| Crystal | Space group | System | Functional | Remark | Result |
|---|---|---|---|---|---|
| gas-phase reaction GaH2Et → GaH3 + C2H4 | - | - | CCSD(T)//PBE0-D3(BJ) | not checked against measurements | reaction enthalpy at 298 K 109.9 kJ/mol |
| amorphous Ga-Zn-O with Ga:Zn = 5:1 | - | Zn atom (neighbours O at 1.92, 1.92, 2.01 and 2.14 Å; H at 1.86 Å; nearest metal Ga at 2.88 Å; 1.86 Å from the defect) at interstitial H (charge 0; as H on metal; nearest metals Zn at 1.9 Å, Ga at 1.9 Å, Ga at 2.2 Å, Ga at 2.9 Å and Zn at 2.9 Å) | r²SCAN | a learned potential made the glass; this form is never the stable one in HSE06 | net s spin on the atom (in its PAW sphere) -0.005 electrons; net p spin on the atom (in its PAW sphere) -0.002 electrons; net d spin on the atom (in its PAW sphere) 0.041 electrons |
| GaInO<sub>4</sub>Zn | P2/m, No. 10 | substitutional N on the O site, cation-ordered model, O sublattice site surrounded by 2 Ga + 2 Zn at 1.99 Å on average, spin moment 2 μB at charge +1 and 1 μB at charge 0, higher-energy local minimum at charge 0 | HISS | one charge is never the lowest (negative U); such values missed their lab check | relaxation energy (charge +1, from the geometry of charge 0) 0.94 eV; Huang Rhys factor (charge +1, from the geometry of charge 0) 26; effective phonon energy (charge +1, along the +1/0 configuration coordinate) 30 meV; relaxation energy (charge 0, from the geometry of charge +1) 1.11 eV; Huang Rhys factor (charge 0, from the geometry of charge +1) 28; effective phonon energy (charge 0, along the +1/0 configuration coordinate) 35 meV |
| single Cu adatom on a free-standing pristine 1T-HfS<sub>2</sub> monolayer | - | - | RPBE on r2SCAN+rVV10 geometries | the same calculation in r2SCAN+rVV10 missed its lab check; may not be converged | energy relative to the free atom (at the transition state for passing through) 0.63 eV |